Calculations on hydridodimethylaluminium adsorbed on a-SiO2 with an OH site density of 4.1 sites/nm² (1.45 nm² periodic slab, gas held at 10 Pa) with transition-state theory on r2SCAN+rVV10 (remark: not checked against measurements; one patch of a glass that a learned potential made; the slab has a lower form) yield a log10 of the equilibrium fractional coverage by the intact molecule at 250 °C, ignoring reactions of -1.3.
With transition-state theory on optB88-vdW//r2SCAN+rVV10, we obtain for (1-ethyl-1,4-cyclohexadiene)(ethylbenzene)ruthenium adsorbed on unpassivated a-HfO2 slab without adsorbates (1.19 nm² periodic slab, gas held at 10 Pa) (remark: not checked against measurements; one patch of a glass that a learned potential made) a log10 of the equilibrium fractional coverage by the intact molecule at 250 °C, ignoring reactions of 0.0.
Calculations on methoxo(methyl)bis(methylcyclopentadienyl)hafnium adsorbed on Ru(0001) surface covered by a quarter monolayer of oxygen on hcp sites in a (2×2) pattern (1.01 nm² periodic slab, gas held at 10 Pa) with transition-state theory on optB88-vdW//r2SCAN+rVV10 (remark: not checked against measurements; crowded by its periodic images) yield a log10 of the equilibrium fractional coverage by the intact molecule at 250 °C, ignoring reactions of -3.2.
Calculations on H2 adsorbed on a full inhibitor layer of CF3COOH (bound by CF3COOH → C2OF3* + O* + ½ H2; 3.4 per nm²) on bare W(110) surface (1.48 nm² periodic slab, gas held at 10 Pa) with transition-state theory on rev-vdW-DF2//r2SCAN+rVV10 (remark: r2SCAN+rVV10 missed its lab check on layers' densities and losses) yield a log10 of the equilibrium fractional coverage by the intact molecule at 250 °C, ignoring reactions of -10.7.
Calculations on tricarbonyl(trimethylenemethane)ruthenium adsorbed on a full inhibitor layer of 1,2-ethanedithiol (bound by ethanedithiol → C2H5S2* + ½ H2; 3.4 per nm²) on clean TiN(100) (1.78 nm² periodic slab, gas held at 10 Pa) with transition-state theory on r2SCAN+rVV10 (remark: not checked against measurements; its electronic state is in doubt; the reference layer relaxed to a lower form; with estimated vibrations) yield a log10 of the equilibrium fractional coverage by the intact molecule at 250 °C, ignoring reactions of -9.5.
With transition-state theory on optB88-vdW//r2SCAN+rVV10, we obtain for tricarbonyl(trimethylenemethane)ruthenium adsorbed on a full inhibitor layer of (dimethylamino)trimethylsilane (bound by SiMe3(NMe2) + H* → SiC3H9* + C2H7N; 3.4 per nm²), less one molecule per cell, on OH- and H-passivated Si(100)-(2×1) with one of each on every dimer and the OH groups lined up on a single side of the row (1.18 nm² periodic slab, gas held at 10 Pa) (remark: not checked against measurements; with estimated vibrations) a log10 of the equilibrium fractional coverage by the intact molecule at 250 °C, ignoring reactions of -5.1.
Calculations on bis(ethylcyclopentadienyl)ruthenium adsorbed on a full inhibitor layer of (dimethylamino)dimethyl(octyl)silane (bound by SiMe2(nOct)(NMe2) → SiC12H28N* + ½ H2; 1.3 per nm²), less one molecule per cell, on bare Cu(111) (1.48 nm² cell, gas at 10 Pa) with transition-state theory on optB88-vdW//r2SCAN+rVV10 (remark: not checked against measurements; with estimated vibrations) yield a log10 of the equilibrium fractional coverage by the intact molecule at 250 °C, ignoring reactions of -0.3.
With transition-state theory on optB88-vdW//r2SCAN+rVV10, we obtain for tetrakis(dimethylamido)zirconium adsorbed on a full inhibitor layer of butanethiol (bound by BuSH + OH* → C4H9S* + H2O; 3.0 per nm²), less one molecule per cell, on hydroxylated m-ZrO2(-111) slab carrying 4.5 bridging OH per nm² (1.33 nm² periodic slab, gas held at 10 Pa) (remark: not checked against measurements; it binds more strongly between the inhibitors; with estimated vibrations) a log10 of the equilibrium fractional coverage by the intact molecule at 250 °C, ignoring reactions of -6.7.